DFT results

At the r2SCAN + SOC level, holes in Na2[B(OH)4]Cl (P4/nmm) (remark: The holes are so heavy that they may hop rather than move in bands, which the calculation assumes) shows a S (600 K, doping 1e+18 cm⁻³) of 789 uV/K, a S (600 K, doping 1e+19 cm⁻³) of 590 uV/K, a S (600 K, doping 1e+20 cm⁻³) of 392 uV/K and a S (600 K, doping 1e+21 cm⁻³) of 193 uV/K.
At the r2SCAN + SOC level, CB electrons in double perovskite TiMgLa2O6 shows a S (600 K, doping 1e+18 cm⁻³) of -772 uV/K, a S (600 K, doping 1e+19 cm⁻³) of -574 uV/K, a S (600 K, doping 1e+20 cm⁻³) of -378 uV/K and a S (600 K, doping 1e+21 cm⁻³) of -194 uV/K.
According to r2SCAN + SOC, CB electrons in AuCaP (P63/mmc) (remark: The undoped crystal's own electrons and holes change the coefficient by 10 μV/K or more up to 10²⁰ per cm³ at 300 K, up to 10²¹ at 600 K and up to 10²¹ at 900 K, and the second set's often at heavier doping and lower temperature too. Those values hang on the overlap, and on giving electrons and holes the same relaxation time. r2SCAN can close a real gap) has a S (600 K, doping 1e+18 cm⁻³) of -28 uV/K, a S (600 K, doping 1e+19 cm⁻³) of -30 uV/K, a S (600 K, doping 1e+20 cm⁻³) of -48 uV/K and a S (600 K, doping 1e+21 cm⁻³) of -98 uV/K.
At the r2SCAN + SOC level, hole transport in Sn3S4 (R-3m) (remark: The undoped crystal's own electrons and holes change the coefficient by 10 μV/K or more up to 10²¹ per cm³ at 300 K, up to 10²¹ at 600 K and up to 10²¹ at 900 K, and the second set's often at heavier doping and lower temperature too. Those values hang on the overlap, and on giving electrons and holes the same relaxation time. r2SCAN can close a real gap. HSE06 gives these bands no gap) shows a S (600 K, doping 1e+18 cm⁻³) of 10 uV/K, a S (600 K, doping 1e+19 cm⁻³) of 10 uV/K, a S (600 K, doping 1e+20 cm⁻³) of 11 uV/K and a S (600 K, doping 1e+21 cm⁻³) of 14 uV/K.
According to HSE06 + SOC, CB electrons in InP3 (R-3m) has a S (600 K, doping 1e+18 cm⁻³) of 14 uV/K, a S (600 K, doping 1e+19 cm⁻³) of 14 uV/K, a S (600 K, doping 1e+20 cm⁻³) of 8 uV/K and a S (600 K, doping 1e+21 cm⁻³) of -19 uV/K.
According to r2SCAN + SOC, hole transport in PbCN2 (Pnma) has a S (600 K, doping 1e+18 cm⁻³) of 752 uV/K, a S (600 K, doping 1e+19 cm⁻³) of 554 uV/K, a S (600 K, doping 1e+20 cm⁻³) of 356 uV/K and a S (600 K, doping 1e+21 cm⁻³) of 165 uV/K.
According to r2SCAN + SOC, CB electrons in AlRh5Mg2B2 (P4/mbm) (remark: The undoped crystal's own electrons and holes change the coefficient by 10 μV/K or more up to 10²¹ per cm³ at 300 K, up to 10²¹ at 600 K and up to 10²¹ at 900 K, and the second set's often at heavier doping and lower temperature too. Those values, of which some even have their sign reversed, hang on the overlap, and on giving electrons and holes the same relaxation time. r2SCAN can close a real gap) has a S (600 K, doping 1e+18 cm⁻³) of 16 uV/K, a S (600 K, doping 1e+19 cm⁻³) of 16 uV/K, a S (600 K, doping 1e+20 cm⁻³) of 16 uV/K and a S (600 K, doping 1e+21 cm⁻³) of 18 uV/K.
At the HSE06 + SOC level, hole transport in NbLa3O7 (Cmcm) shows a S (600 K, doping 1e+18 cm⁻³) of 700 uV/K, a S (600 K, doping 1e+19 cm⁻³) of 502 uV/K, a S (600 K, doping 1e+20 cm⁻³) of 306 uV/K and a S (600 K, doping 1e+21 cm⁻³) of 128 uV/K.
According to HSE06 + SOC, hole transport in Sn2OCN2 (Pccn) has a S (600 K, doping 1e+18 cm⁻³) of 526 uV/K, a S (600 K, doping 1e+19 cm⁻³) of 330 uV/K, a S (600 K, doping 1e+20 cm⁻³) of 150 uV/K and a S (600 K, doping 1e+21 cm⁻³) of 46 uV/K.
At the HSE06 + SOC level, CB electrons in Zn3Ba4F14 (P-62m) shows a S (600 K, doping 1e+18 cm⁻³) of -510 uV/K, a S (600 K, doping 1e+19 cm⁻³) of -314 uV/K and a S (600 K, doping 1e+20 cm⁻³) of -136 uV/K.
At the HSE06 + SOC level, hole transport in K3BAs2 (C2/c) shows a S (600 K, doping 1e+18 cm⁻³) of 621 uV/K, a S (600 K, doping 1e+19 cm⁻³) of 424 uV/K, a S (600 K, doping 1e+20 cm⁻³) of 238 uV/K and a S (600 K, doping 1e+21 cm⁻³) of 101 uV/K.
At the r2SCAN + SOC level, hole transport in PdK2P2 (Cmcm) (remark: The undoped crystal's own electrons and holes change the coefficient by 10 μV/K or more up to 10¹⁸ per cm³ at 900 K, and the second set's often at heavier doping and lower temperature too. Those values hang on the gap, and on giving electrons and holes the same relaxation time. r2SCAN usually makes a gap too narrow. HSE06 gives these bands a gap of 1.77 eV) shows a S (600 K, doping 1e+18 cm⁻³) of 692 uV/K, a S (600 K, doping 1e+19 cm⁻³) of 494 uV/K, a S (600 K, doping 1e+20 cm⁻³) of 294 uV/K and a S (600 K, doping 1e+21 cm⁻³) of 85 uV/K.
According to r2SCAN + SOC, holes in Te2O5 (P21) has a S (600 K, doping 1e+18 cm⁻³) of 756 uV/K, a S (600 K, doping 1e+19 cm⁻³) of 558 uV/K, a S (600 K, doping 1e+20 cm⁻³) of 360 uV/K and a S (600 K, doping 1e+21 cm⁻³) of 164 uV/K.
At the r2SCAN + SOC level, electrons in CuScSb2S5 (Cmc21) (remark: The undoped crystal's own electrons and holes change the coefficient by 10 μV/K or more up to 10¹⁸ per cm³ at 900 K, and the second set's often at heavier doping and lower temperature too. Those values hang on the gap, and on giving electrons and holes the same relaxation time. r2SCAN usually makes a gap too narrow. HSE06 gives these bands a gap of 1.53 eV) shows a S (600 K, doping 1e+18 cm⁻³) of -502 uV/K, a S (600 K, doping 1e+19 cm⁻³) of -308 uV/K, a S (600 K, doping 1e+20 cm⁻³) of -147 uV/K and a S (600 K, doping 1e+21 cm⁻³) of -69 uV/K.
At the HSE06 + SOC level, hole transport in Li2SnO6H6 (P21/c) (remark: The holes are so heavy that they may hop rather than move in bands, which the calculation assumes) shows a S (600 K, doping 1e+18 cm⁻³) of 807 uV/K, a S (600 K, doping 1e+19 cm⁻³) of 609 uV/K, a S (600 K, doping 1e+20 cm⁻³) of 411 uV/K and a S (600 K, doping 1e+21 cm⁻³) of 215 uV/K.
According to HSE06 + SOC, hole transport in Ca4P2Te (I-42d) has a S (600 K, doping 1e+18 cm⁻³) of 547 uV/K, a S (600 K, doping 1e+19 cm⁻³) of 351 uV/K, a S (600 K, doping 1e+20 cm⁻³) of 173 uV/K and a S (600 K, doping 1e+21 cm⁻³) of 66 uV/K.
According to HSE06 + SOC, electrons in LiSrAlF6 (P-31c) has a S (600 K, doping 1e+18 cm⁻³) of -511 uV/K, a S (600 K, doping 1e+19 cm⁻³) of -315 uV/K and a S (600 K, doping 1e+20 cm⁻³) of -140 uV/K.
At the HSE06 + SOC level, CB electrons in RhBa4SbO8 (Cmmm) shows a S (600 K, doping 1e+18 cm⁻³) of -614 uV/K, a S (600 K, doping 1e+19 cm⁻³) of -416 uV/K, a S (600 K, doping 1e+20 cm⁻³) of -218 uV/K and a S (600 K, doping 1e+21 cm⁻³) of -47 uV/K.
According to r2SCAN + SOC, CB electrons in rock-salt BaO (Fm-3m) has a S (600 K, doping 1e+18 cm⁻³) of -605 uV/K, a S (600 K, doping 1e+19 cm⁻³) of -408 uV/K, a S (600 K, doping 1e+20 cm⁻³) of -216 uV/K and a S (600 K, doping 1e+21 cm⁻³) of -70 uV/K.
According to HSE06 + SOC, hole transport in NbMg2LaN4 (Pmn21) has a S (600 K, doping 1e+18 cm⁻³) of 736 uV/K, a S (600 K, doping 1e+19 cm⁻³) of 537 uV/K, a S (600 K, doping 1e+20 cm⁻³) of 341 uV/K and a S (600 K, doping 1e+21 cm⁻³) of 162 uV/K.
According to r2SCAN + SOC, CB electrons in Ba3CoC3N3 (P63/m) (remark: The undoped crystal's own electrons and holes change the coefficient by 10 μV/K or more up to 10¹⁸ per cm³ at 600 K and up to 10¹⁹ at 900 K, and the second set's often at heavier doping and lower temperature too. Those values hang on the gap, and on giving electrons and holes the same relaxation time. r2SCAN usually makes a gap too narrow. HSE06 gives these bands a gap of 1.18 eV) has a S (600 K, doping 1e+18 cm⁻³) of -570 uV/K, a S (600 K, doping 1e+19 cm⁻³) of -386 uV/K, a S (600 K, doping 1e+20 cm⁻³) of -198 uV/K and a S (600 K, doping 1e+21 cm⁻³) of -69 uV/K.
At the HSE06 + SOC level, CB electrons in AlY3O6 (Cmc21) shows a S (600 K, doping 1e+18 cm⁻³) of -556 uV/K, a S (600 K, doping 1e+19 cm⁻³) of -362 uV/K, a S (600 K, doping 1e+20 cm⁻³) of -197 uV/K and a S (600 K, doping 1e+21 cm⁻³) of -107 uV/K.
At the r2SCAN + SOC level, holes in Cd2SiO4 (Fddd) shows a S (600 K, doping 1e+18 cm⁻³) of 842 uV/K, a S (600 K, doping 1e+19 cm⁻³) of 644 uV/K, a S (600 K, doping 1e+20 cm⁻³) of 446 uV/K and a S (600 K, doping 1e+21 cm⁻³) of 256 uV/K.
According to r2SCAN + SOC, hole transport in Al2MgSe4 (R-3m) has a S (600 K, doping 1e+18 cm⁻³) of 604 uV/K, a S (600 K, doping 1e+19 cm⁻³) of 407 uV/K, a S (600 K, doping 1e+20 cm⁻³) of 222 uV/K and a S (600 K, doping 1e+21 cm⁻³) of 111 uV/K.